DFT results

GeSi5C2 (R3m) by PBEsol (remark: without LO-TO splitting) → highest-frequency Γ mode without LO–TO splitting 738 cm⁻¹
Cu$_2$SiSe$_3$ (Imm2) by HSE06 (remark: doubtful) → theoretical direct band gap 0.653 eV